Computed values

r2SCAN gives praseodymium orthotantalate (PrTaO$_{4}$) in P2$_{1}$/c, no. 14 a formation energy of -3.5 eV/atom. r2SCAN predicts that Ca$_{6}$Pd$_{16}$Al$_{7}$ in Fm-3m, no. 225 has a volume of 17 Å³/atom. r2SCAN gives Sr$_{3}$Ta$_{2}$O$_{7}$ in Cmcm, no. 63 a magnetic moment of 0.0 μB/atom. r2SCAN+rVV10 predicts that MgMo$_{3}$S$_{4}$ in P1, no. 1 has a density of 5.14 g/cm³, an energy above competing phases of -6 meV/atom and a cohesive energy of 5.00 eV/atom. r2SCAN predicts that Rh2Ir7HgSn8Bi2 in R-3m has an energy above competing phases of 38 meV/atom and a states at Fermi level of 0.39 per eV per atom. G0W0 with spin-orbit coupling gives RbLiO in P4/nmm, no. 129 a calculated band gap of 4.1 eV. r2SCAN+rVV10 predicts that LaPrF$_{6}$ in P321, no. 150 has a density of 6.16 g/cm³ and an energy above competing phases of 1 meV/atom. r2SCAN gives ScZr$_{3}$C$_{3}$Br$_{2}$ in P2$_{1}$/m, no. 11 a shear modulus of 36 GPa and a Young's modulus of 89 GPa.